HSE gives Y-doped t-HfO₂ (P42/nmc) with 6.25% cation substitution, 1.56% charge-compensating and 1.56% uncompensated O vacancies per O site (stress-free, one quasi-random Hf30Y2O62 cell) (remark: not checked against measurements; the tetragonal cell is distorted, and is tetragonal only on average) a computed band gap (counting any defect levels) of 2.4 eV.
r2SCAN on r2SCAN+rVV10 geometries gives a Ru atom (bonded to 7 C, and to 3 W of the surface) of intact adsorbed (2,4-dimethylpentadienyl)(ethylcyclopentadienyl)ruthenium on clean W(110) (coverage 0.88 per nm²) (remark: partly dissociated, with a bond stretched by over 18%) a ground-state QTAIM charge of Ru of 0.16 e, a Bader charge on core-ionised Ru, counting the hole's positive charge of -0.13 e and an adsorbate's uptake of Bader electrons in response to core ionisation (overstates the charge transfer) of 0.98.